First-principles data

r2SCAN gives an O atom (bonded to 3 In; 3.92 Å from the defect) at an O vacancy holding one H (charge +1; as H on metal; the missing O was bonded to 4 In; nearest metals In at 2.1 Å, In at 2.3 Å, In at 2.5 Å, In at 2.6 Å and Ga at 3.3 Å) in a-In–Ga–Zn–O with cation ratio In:Ga:Zn = 4:1:1 (remark: such values missed their lab check; a learned potential made the glass) a ¹⁷O quadrupole coupling constant (C_Q) of 4.08 MHz and an asymmetry parameter of the nuclear quadrupole interaction of 0.42.
ωB97M-V/SMD//B3LYP-D4 predicts that the first transition state in the aqueous cleavage of the Al-N bond of Al(NH2)2(NH3)-NHAl(NH2)2(NH3) (a cluster model of AlN) by H3PO4 (3 further explicit waters, etchant at 1 mol/L, a path on which the metal first binds the new group; at this point: Al-O forms) has a bond order (Wiberg) of the Al–N linkage to the departing fragment of 0.48, an IAO atomic charge at the Al centre of 1.44 e, an intrinsic atomic orbital (IAO) charge of the departing nitrogen of -1.01 e and an Al-O Wiberg bond order (forming bond) of 0.08.
r²SCAN+rVV10 predicts that zb-AlN:In,Gd with In on 12.5% and Gd on 12.5% of cation sites (stress-free, one quasi-random Al36In6Gd6N48 cell) (remark: not checked against measurements) has a lattice parameter a of 4.555 Å.
DD-r²SCAN predicts that S on C's site next to a vacancy of C in 4H-SiC (P63mc) (on the hexagonal site of C and the hexagonal site of C, net spin 1 μB at charge +1 and 0 μB at charge 0) has a configuration coordinate displacement ΔQ for the +1/0 transition of 1.66 amu^½ Å and a largest atomic displacement between the +1 and 0 charge states of 0.27 Å.
r2SCAN predicts that the polar Pca2₁ phase of Hf₀.₅Zr₀.₅O₂ with 6.25 cat.% Tb and compensating vacancies on 1.56% of O sites (stress-free, one quasi-random Hf15Zr15Tb2O63 cell, single domain, axis 1 the long one and 3 along the polarization as counted from fluorite) (remark: not checked against measurements) has a piezoelectric stress coefficient e33 of -1.31 C/m², a piezoelectric stress coefficient e31 of -1.59 C/m², a piezoelectric stress coefficient e32 of -1.60 C/m², a piezoelectric stress coefficient e15 of -0.25 C/m² and a piezoelectric stress coefficient e24 of 0.64 C/m².
r²SCAN on r²SCAN+rVV10 geometries gives HfS₂ (P-3m1) with 2.08% Nb substitution for Hf (3.1×10²⁰ cm⁻³) (bulk layered crystal, periodic array of neutral dopants, at the undoped r2SCAN+rVV10 lattice, site symmetry 2/m, no spin-orbit coupling) (remark: not checked against measurements; another form is close in energy, and other methods may prefer it) a conduction-band velocity normalised to the undoped value, after correction for supercell folding, at the energy to which one electron per dopant would fill the band of 0.99, a Bloch character of the unfolded conduction band at the filling level for one electron per dopant atom of 89 %, a Nb character of the CB (at EF for 1 e⁻ per dopant) of 3.4 % and a pre-doping CB weight on the replaced atom at EF for 1 e⁻ per dopant of 1.7 %.
HSE06 gives a pair made of substitutional Ga and substitutional Te in diamond cubic Si (Fd-3m) (charge 0, spin 1/2, about C3v symmetry, nucleus: Te with 3 Si at 2.61 to 2.62 Å and 1 Ga at 2.72 Å, part of the defect, 2.61 Å from the atom with the most spin) (remark: the cell is far too small for this state; sensitive to the k-mesh) an atomic spin population (Voronoi partitioning) of 0.024 electrons, a s contribution to the site's PAW-sphere spin magnetisation of 0.029 electrons, a p-orbital spin population in the atom's PAW sphere of -0.009 electrons and a d-projected spin magnetization within the atom's PAW sphere of 0.002 electrons.
rev-vdW-DF2 predicts that SiH₃Cl* dissociating to SiH₃* + Cl* on Ni/Si-terminated NiSi(111) at 1.9 Me-amd/nm² (1.54 nm² cell, Me-amd: N,N'-dimethylacetamidinate) (remark: this method missed its lab check on clean surfaces' barriers; the layer rearranges into a higher form than its reference, and a lower one may exist; the saddle has no imaginary mode on a rigid slab; the search may have missed a lower arrangement of the layer; a lower path, on which other bonds change too, may exist; the barrier may be too low, as DFT didn't follow the whole path; getting through the layer probably has a higher barrier) has a transition-state energy relative to the separately adsorbed products of 1.40 eV.
ωB97X-D3(BJ) predicts that the gas-phase protolysis Al(C2H5)2(CH3O) + CH3OH → Al(C2H5)(CH3O)2 + C2H6 has an Al–O internuclear separation for the new bond in the first-listed product of 1.69 Å, a Mayer bond order of the new Al-O bond in the first product of 1.16, an Al Hirshfeld charge (first product) of 0.65 e, a r_H–C (new bond in product 2) of 1.10 Å and a H–C Mayer bond order in the second product (new bond) of 0.98.
PBEsol gives randomly distributed substitutional Ag on Al sites in Al₃Sc (Pm-3m) (12.0 per 100 lattice sites, or 16% of the Al sites) an rms displacement u_rms of atoms from their lattice sites of 0.05 Å and a peak principal strain w.r.t. the perfect crystal of equal volume, any cell, error up to 2 percentage points of 0.2 %.
transition-state theory with Eckart tunneling on PBE0-D3(BJ)//ωB97X-D3(BJ) gives the insertion reaction RhH(CO)₄ + SiCl₂ → Rh(SiHCl₂)(CO)₄ in the gas phase (remark: the same calculation in ωB97M-V missed its lab check on rates; may be far slower at low pressure) a log10 k_HPL at 100 °C (k in cm³/molecule/s) of -20.4, a log10 k_HPL at 200 °C (k in cm³/molecule/s) of -19.2, a log10 k_HPL at 300 °C (k in cm³/molecule/s) of -18.4 and a log10 k_HPL at 400 °C (k in cm³/molecule/s) of -17.9.
one-shot HSE06 on r²SCAN+rVV10 orbitals and geometries predicts that an unsupported 6-cation-layer (111) slab cleaved from ferroelectric o-HfO₂ (Pca21) (polar axis c, with 1 × (OH⁻ added on the positive face and H⁺ added on the negative face), doped with 2 Al for Hf and 1 O vacancy per 45 Å² cell, dopants in the middle layers) (remark: not checked against measurements; the doped film is only metastable) has a ΔE_sol vs. corundum and monoclinic HfO₂ of 1.349 eV per Al.